DFT results

| Compound | Symmetry | System | Functional | Remark | Result |
|---|---|---|---|---|---|
| amorphous indium gallium zinc oxide with an atomic ratio of In:Ga:Zn = 1:2:1 | - | O atom (bonded to 1 In and 2 Ga; 2.95 Å from the defect) at an O vacancy (charge 0; the missing O was bonded to 1 In, 1 Ga and 1 Zn; nearest metals Ga at 1.6 Å, Zn at 1.8 Å, In at 2.0 Å, Zn at 3.4 Å and Ga at 3.5 Å) | r²SCAN | such values missed their lab check; a learned potential made the glass | oxygen-17 quadrupolar coupling C_Q 4.94 MHz; η_Q 0.54 |
| amorphous phase of Si4O5N2 | - | one Cl2 molecule, at one cell's bottleneck, in a ring of 6 Si, 3 N and 3 O atoms, centred 1.85 Å from the nearest atom of the undisturbed glass, closest contact Cl to Si 2.66 Å | PBE0-D3(BJ) on r²SCAN+rVV10 geometries | not checked against measurements; a learned potential made the glass; for the intact gas, which may also react with the glass | activation energy of permeability (peak of the lowest-barrier path across the glass, gas-phase reference) 2.57 eV; activation energy for diffusion, from the most stable site to the top of the easiest path through the glass 3.05 eV |
| amorphous In-Ga-Zn oxide (In:Ga:Zn = 2:1:1) | - | O atom (bonded to 1 In, 1 Ga and 1 Zn; 2.59 Å from the defect) at interstitial H (charge -1; as H on metal; nearest metals In at 1.7 Å, In at 2.1 Å, Zn at 2.5 Å, In at 3.2 Å and In at 3.4 Å) | r²SCAN | not checked against measurements; a learned potential made the glass; usually not the lowest form at this charge; includes a lasting rearrangement of the glass; without the cell's charged background, about 0.2 eV higher per unit of positive charge; with the core hole its sign may differ | O 1s XPS binding energy shift (initial-state approximation) referenced to the mean of all O sites in the defect-free film -0.17 eV; defect-induced initial-state shift in the O 1s binding energy of the same atom 0.07 eV |
| dissociation of adsorbed SiCl3 into adsorbed SiCl2 and Cl on the Ni/Si-terminated NiSi(111) surface | - | - | rev-vdW-DF2 | not checked against measurements | reaction energy for separately adsorbed reactants and products -0.62 eV |
| adsorbate-free W(110) | - | C atom (in C5H5Ru; bonded to H, 2 C and Ru; one of 5 alike) of the adsorbed product of the step RuCp2 → Ru(C5H5)* + C5H5*, coverage 0.88 per nm² | PBEsol ΔSCF on r²SCAN+rVV10 geometries | its lab check passed, but had no case like this; the product may have lower forms | C 1s binding energy (referenced to the Fermi level, calibrated to one measured line) 284.41 eV |
| beta-Ga2O3 | C2/m | N on O's site, charge +2, at a 3-fold site of O, C1 symmetry, local vibrational mode: the only one, mainly a stretch of O-N | RPBE at r²SCAN's lattice | its lab check passed, but had no case like this | mode frequency (harmonic) 1061 1/cm |
| molybdenum (Mo) | Im-3m | in compression along [111], other stresses relaxed | r²SCAN | - | dilatation ΔV/V_0 at an applied compressive strain of 0.8% -0.3 %; dilatation ΔV/V_0 at an applied compressive strain of 2% -0.7 %; dilatation ΔV/V_0 at an applied compressive strain of 4% -1.4 %; dilatation ΔV/V_0 at an applied compressive strain of 6% -2.1 %; dilatation ΔV/V_0 at an applied compressive strain of 8% -2.9 %; dilatation ΔV/V_0 at an applied compressive strain of 10% -3.6 % |
| amorphous SiO2 with 4.1 OH per nm² | - | reaction O-H* + Hf(MeCp)2Me(OMe) → O-Hf(MeCp)2Me* + MeOH (Hf(MeCp)2Me(OMe) = methoxo(methyl)bis(methylcyclopentadienyl)hafnium) at a full inhibitor layer of (dimethylamino)trimethylsilane (bound by SiMe3(NMe2) + H* → SiC3H9* + C2H7N; 2.8 per nm²), 1.45 nm² cell, gas at 10 Pa | transition-state theory on HSE06-D3(BJ)//r²SCAN+rVV10 | not checked against measurements; a higher saddle may lie on the way; a spectator ligand has slipped on or left its metal; one patch of a glass that a learned potential made; the slab has a lower form; with estimated vibrations | log10 of the reverse rate constant in s⁻¹ at 250 °C 10.2 |
| adsorbed Al(C2H5)I2 on the Al-terminated γ-TiAl(110) surface | - | - | detailed balance with unit sticking on optB88-vdW//rev-vdW-DF2 | the same calculation in rev-vdW-DF2 missed its lab check on binding energies; some starts fell apart, so it may be short-lived | desorption rate constant at 200 °C, log10(k/s⁻¹) -2.4; desorption rate constant at 300 °C, log10(k/s⁻¹) 1.1; desorption rate constant at 400 °C, log10(k/s⁻¹) 3.5 |
| BaAg2As2 | I4/mmm | r2SCAN structure | HSE06 + Boltzmann transport with a constant mean free path | not checked against measurements | transverse orbital magnetoresistance ratio averaged over three axes for field times mean free path of 100 T nm 2.1 %; transverse orbital magnetoresistance ratio averaged over three axes for field times mean free path of 1000 T nm 81 %; three-axis-averaged longitudinal orbital magnetoresistance at Bλ = 100 T·nm 0.39 %; three-axis-averaged longitudinal orbital magnetoresistance at Bλ = 1000 T·nm 6.5 % |
| free pair of neutral potassium and technetium atoms | - | lowest electronic state found, the interaction energy over the bare nuclei's repulsion | scalar-relativistic r²SCAN | not checked against measurements | screening function Φ(R = 0.25 Å) 0.185; screening function Φ(R = 0.3 Å) 0.147; screening function Φ(R = 0.35 Å) 0.119; screening function Φ(R = 0.4 Å) 0.0938; screening function Φ(R = 0.45 Å) 0.0756; screening function Φ(R = 0.5 Å) 0.0620 |
| unimolecular decomposition of OCH3(g) to HCHO(g) and H(g) | - | parent molecule: methoxy radical | r²SCAN-D4//ωB97X-D3(BJ) | not checked against measurements | bond dissociation energy (BDE) at 0 K 1.12 eV |
| amorphous HfO2 surface with an OH density of 6.7 nm⁻² | - | reaction O-H* + HfCp(NMe2)3 → O-Hf(C5H5)(NMe2)2* + HNMe2 (HfCp(NMe2)3 = (cyclopentadienyl)tris(dimethylamido)hafnium) at a full inhibitor layer of hexafluoroacetylacetone (enol) (bound by Hhfac + OH* → C5HO2F6* + H2O; 2.5 per nm²), 1.19 nm² cell, gas at 10 Pa | transition-state theory on rev-vdW-DF2//r²SCAN+rVV10 | not checked against measurements; from a constrained structure, not a true saddle; one patch of a glass that a learned potential made; the final products' energy is unknown; with estimated vibrations | log₁₀ of the net reaction rate per surface site (s⁻¹) at 150 °C, side reactions ignored -59.2; log₁₀ of the net reaction rate per surface site (s⁻¹) at 250 °C, side reactions ignored -49.2; log₁₀ of the net reaction rate per surface site (s⁻¹) at 350 °C, side reactions ignored -42.5 |
| AlH on Al-terminated RuAl(100) | - | - | optB88-vdW//rev-vdW-DF2 | the same calculation in rev-vdW-DF2 missed its lab check | ΔE_f vs. Al(s) and H2(g) 0.13 eV |
| a 5-layer stack of WSe2 in AbA BcB CaC BcB AbA stacking | - | sites lettered from the bottom, anions in capitals | optB86b-vdW | not checked against measurements | lattice parameter fixed to that of the isolated monolayer 3.297 Å; areal binding energy per interlayer interface 24.84 meV/Å²; ΔV (top vacuum − bottom vacuum) 0.0 mV; out-of-plane dipole moment per unit area P_2D (positive upward) 0.000 pC/m |
| aqueous cleavage of the Si-H bond of Si(SiH3)3-H (a cluster model of silicon) by HF2⁻ with NH4⁺ | - | 3 further explicit waters, etchant at 1 mol/L, its parts already together, associative path | ωB97M-V/SMD//B3LYP-D4 | this method missed its lab check; the change with temperature is unreliable | ΔG‡(80 °C, largest rise from reactants or any earlier minimum) 98.1 kJ mol⁻¹; decadic logarithm of the Eyring–Polanyi rate per bond in s⁻¹ at 80 °C with the pre-formed etchant complex at 1 mol dm⁻³ -1.6 |
| interstitial F in amorphous In-Ga-Zn oxide (In:Ga:Zn = 2:3:1) | - | at a site where it rests at charge -1 as a fluoride ion, with F bonded to Ga at 1.88 Å, Zn at 1.97 Å, Fermi level at the conduction band minimum, against ½F2 | HISS | a learned potential made the glass; not checked against measurements; one site in one model; includes a lasting rearrangement of the glass | formation energy in charge state -1 -3.08 eV |
| amorphous SiBCN with 8% H (modelled as Si28B24N54C8H10) | - | reaction Si-N + H2 → Si-H + H-N of one molecule with one Si-N bond, at one 1.74 Å bond picked as typical, with the attacked Si bonded to 4 N, and the leaving N to 1 B and 2 Si at angles of 116° and 121° to the bond, before the molecule comes | r²SCAN+rVV10 | the glass is a bond-switching model | Bader atomic charge Q of the attacked silicon centre 3.10 e; QTAIM charge of the leaving N atom -2.31 e |
| reactant complex of the gas-phase reaction Hf(CH3O)3Cp + HOSiH2OSiH2OH → Hf(OSiH2OSiH2OH)(CH3O)2Cp + CH3OH | - | singlet; path: direct proton transfer from the second OH; second reactant: a molecular model of a pair of neighbouring silanols; surface modeled: silica | ωB97X-D3(BJ) | - | entropy relative to the separated reactants at 298 K and 1 bar -254.1 J/(mol K); length of the additional O-Si bond between the two reactants 1.97 Å; O–Si Mayer BO (additional inter-reactant bond) 0.51; q_Hirshfeld (first reactant fragment) 0.15 e |
| single Nb adatom on the Ru(0001) surface | - | - | r²SCAN+rVV10 | - | adatom–Ru bond length (shortest) at the most stable site 2.39 Å; adatom height at the lowest-energy site, relative to the outermost atom of the clean surface 1.79 Å; q_Bader at the most stable adsorption site 0.88 e; size of the adatom's Hirshfeld spin moment at its lowest-energy binding site 0.00 μ_B; hcp−fcc hollow-site energy difference -0.469 eV |
| gas-phase reaction AlH2(NEtMe) → AlH(NEtMe) + H | - | - | PBE0-D3(BJ) | - | r(Al-H), leaving ligand, reactant geometry 1.583 Å; total Wiberg-Mayer bond order to the dissociating ligand 0.92; reciprocal of the compliance constant of the bond that breaks 212 N/m; Bader fragment charge of the leaving ligand before dissociation -0.74 e; unrelaxed electronic dissociation energy 353 kJ mol⁻¹ |
| unsupported 8-cation-layer Hf0.5Zr0.5O2 (112) slab cleaved from the tetragonal P42/nmc phase | - | indexed on a 3.6 × 3.6 × 5.2 Å cell, Hf and Zr in alternate planes, with 1 H2O taken up on each face per 37 Å² cell | r²SCAN+rVV10 | not checked against measurements | total energy of the corresponding bulk phase relative to the bulk m-phase (P21/c) 94.9 meV per cation |
| Pd5In3 | Pbam | r2SCAN structure, axes c < a < b | r²SCAN + spin-orbit coupling | - | resistivity–mean free path product for transport along a, constant-λ approximation 17.4 ×10⁻¹⁶ Ω m²; product of bulk resistivity and electron mean free path for current along b, with constant mean free path 17.3 ×10⁻¹⁶ Ω m²; ρ₀λ product along c (constant mean free path approximation) 14.2 ×10⁻¹⁶ Ω m²; ρ_0λ from the directionally averaged conductivity in the constant-mean-free-path approximation 16.2 ×10⁻¹⁶ Ω m² |
| the 180° domain wall on (10-10) in wurtzite Al0.250In0.750N | - | the zigzag inversion boundary IDB*, one random arrangement of 216 sites | r²SCAN+rVV10 | - | a-axis lattice constant of the single-domain state 3.421 Å; c-axis lattice constant of the single-domain state 5.533 Å |
| InGaZnO4 | P2/m | interstitial F next to interstitial F, Ga and Zn ordered in rows, charge -1, spin 1/2, about Cs symmetry, nucleus: In with 6 O at 2.14 to 2.24 Å, 3.12 Å from the atom with the most spin | PBEsol on HSE06 geometries | this charge is never the stable one; the isotropic part lacks core polarization | indium-115 isotropic HFC constant -8.55 MHz; ¹¹⁵In anisotropic HF coupling A_aniso (A∥ = A_iso + 2A_aniso) -0.20 MHz |
| gaseous MoCl3(NCMe) | - | name: (acetonitrile)trichloromolybdenum | binary-encounter-Bethe (BEB) theory on Hartree-Fock orbitals with an ωB97M-V threshold | not checked against measurements; Hartree-Fock's electronic state may differ from DFT's | peak total electron-impact ionisation cross-section 19.9 Å²; electron kinetic energy at the ionisation cross-section peak (E_peak) 73 eV |
| adsorbed CH3NCH2 on Al-terminated θ-CuAl2(001) | - | - | rev-vdW-DF2 | this method missed its lab check | surface binding energy of the adsorbate, E_b (negative if bound) -2.39 eV; formation energy relative to CH4(g), NH3(g) and H2(g) 0.72 eV |
| gas-phase dissociative ionization e⁻ + 2-C4F6 → CF3CCCF2⁺ + F + 2 e⁻ | - | parent molecule: hexafluoro-2-butyne | ωB97M-V//ωB97X-D3(BJ) | - | thermochemical onset at 0 K 13.48 eV |
| polar orthorhombic Hf0.5Zr0.5O2 (space group 29) with cation-site Ca at 3.12% and compensating O vacancies on 1.56% of the O sublattice | - | (001) film at 0% biaxial strain, one quasi-random Zr16Hf15CaO63 cell | r²SCAN+rVV10 | - | average Bader charge of Ca 1.58 e; average Bader charge of Hf 2.73 e; average Bader charge of Zr 2.69 e; average Bader charge of O -1.36 e |
| RbHg2 | Imma | r2SCAN structure, axes a < b < c | r²SCAN | - | specific Sharvin conductance, (111) plane 0.351 ×10¹⁵ S/m² |
| gas-phase dissociative ionization e⁻ + GeMe3(SMe) → GeMe3⁺ + SMe + 2 e⁻ | - | - | r²SCAN-D4//ωB97X-D3(BJ) | not checked against measurements | thermochemical onset at 0 K 9.60 eV |
| wurtzite CoO(0001) with 5.7 bridging OH per nm² (a model of cobalt's native oxide) | - | reaction MoOF4 → MoOF3* + F*, 1.40 nm² cell, gas at 10 Pa | transition-state theory on r²SCAN+rVV10 | this method missed its lab check on sticking probabilities; a higher saddle may lie on the way; includes a rearrangement of the surface; other bonds change too; the product can fall back, so it assumes a further step that takes 1 s | log₁₀ of the net reaction rate per surface site (s⁻¹) at 150 °C, side reactions ignored 0.4; log₁₀ of the net reaction rate per surface site (s⁻¹) at 250 °C, side reactions ignored 0.4; log₁₀ of the net reaction rate per surface site (s⁻¹) at 350 °C, side reactions ignored 0.4; log₁₀ of the net reaction rate per surface site (s⁻¹) at 450 °C, side reactions ignored 0.4 |